DFT results

| Compound | System | Method | Remark | Result |
|---|---|---|---|---|
| hydrogen ingress at the Si/Ti-terminated (0001) face of Ti₅Si₃ | 2.1 × 10¹⁴ H atoms/cm², from the preferred adsorption site to the preferred site up to 2.15 Å below the surface, tunneling not included | r2SCAN+rVV10 + harmonic transition-state theory on rescaled rev-vdW-DF2 geometries and vibrations | not checked against measurements; the slab may have a lower magnetic state | log10 k (k in s⁻¹) at 200 °C 4.3; log10 k (k in s⁻¹) at 300 °C 5.9; log10 k (k in s⁻¹) at 400 °C 7.0 |
| near-surface outward diffusion of atomic B in the Si-terminated ZrSi₂(021) slab | c < a < b, 1.6 B nm⁻², lowest-energy site ≤ 2.58 Å deep to lowest-energy surface site | r2SCAN+rVV10 + harmonic transition-state theory on rescaled rev-vdW-DF2 geometries and vibrations | not checked against measurements; metastable, as a structure with a displaced host atom lies lower; the saddle leads to a state with a displaced host atom | log10 k (k in s⁻¹) at 200 °C 7.9; log10 k (k in s⁻¹) at 300 °C 8.8; log10 k (k in s⁻¹) at 400 °C 9.4 |
| P out-diffusion at the Si-terminated tetragonal MoSi₂(112) surface | initial state: most stable subsurface site down to 2.15 Å, final state: most stable surface site, 1.2 P atoms nm⁻² | rev-vdW-DF2 + harmonic transition-state theory | not checked against measurements; a host atom moved far off its site; metastable, as a structure with a displaced host atom lies over 1 eV lower; the saddle leads to a state with a displaced host atom | log10 k (k in s⁻¹) at 200 °C 12.3; log10 k (k in s⁻¹) at 300 °C 12.5; log10 k (k in s⁻¹) at 400 °C 12.6 |
| outward diffusion of C at the Al-terminated γ-TiAl(110) surface | indices of the four-atom cell, 1.5 C atoms/nm², from its most stable site 2.15 to 5 Å deep to that up to 2.15 Å deep | rev-vdW-DF2 + harmonic transition-state theory | not checked against measurements; a whole plane shifted sideways, so it may depend on the slab's size | log10 k (k in s⁻¹) at 200 °C -11.1; log10 k (k in s⁻¹) at 300 °C -6.9; log10 k (k in s⁻¹) at 400 °C -3.9 |
| outward diffusion of N at the stepped Rh(211) surface | the most weakly bound atom of an adsorbed layer of 9.9 N atoms/nm² (7 per cell), with the others left on the surface, from its most stable site up to 2.15 Å deep to that on the surface | r2SCAN+rVV10 + harmonic transition-state theory on rescaled rev-vdW-DF2 geometries and vibrations | not checked against measurements; the slab may have a lower magnetic state; a whole plane shifted sideways, so it may depend on the slab's size | log10 k (k in s⁻¹) at 200 °C 4.7; log10 k (k in s⁻¹) at 300 °C 6.2; log10 k (k in s⁻¹) at 400 °C 7.2 |
| diffusion of subsurface O toward the Ti(0001) surface | initial state: most stable subsurface site down to 2.15 Å, final state: most stable surface site, 1.9 O atoms nm⁻² | rev-vdW-DF2 + harmonic transition-state theory | this method missed its lab check; magnetic, but relaxed without spin | log10 k (k in s⁻¹) at 200 °C 3.8; log10 k (k in s⁻¹) at 300 °C 5.4; log10 k (k in s⁻¹) at 400 °C 6.6 |
| diffusion of subsurface O toward the Cu(111) surface | O overlayer of areal density 5.9 nm⁻² (3 atoms per cell), most weakly held atom rising from its optimal site 2.15 to 4.3 Å beneath the surface to its optimal site no more than 2.15 Å beneath it, remainder left adsorbed | BEEF-vdW + harmonic transition-state theory on rescaled rev-vdW-DF2 geometries and vibrations | not checked against measurements; metastable, as a structure with another adatom moved lies lower; a lower minimum on the inner side makes the barrier from there higher; the saddle leads to a state with another adatom moved | log10 k (k in s⁻¹) at 200 °C 9.4; log10 k (k in s⁻¹) at 300 °C 10.0; log10 k (k in s⁻¹) at 400 °C 10.4 |
| borophosphosilicate glass with three B and two P to 14 Si (modelled as Si28B6P4O75) | reaction P=O + H2 → P(H)-OH of one molecule with one P=O bond, at one 1.46 Å bond picked as typical, with the attacked P bonded to 4 O, and the double bond's O to 1 P | transition-state theory on r2SCAN+rVV10 | not checked against measurements; the glass is a bond-switching model; may be several orders of magnitude too high; no tunnelling or back reaction | log10 rate coefficient (s⁻¹, molecule already at the bond, 25 °C) -26.6; log10 of the reaction rate per bond in s⁻¹ at 25 °C, in equilibrium with the gas at 1 bar -30.3 |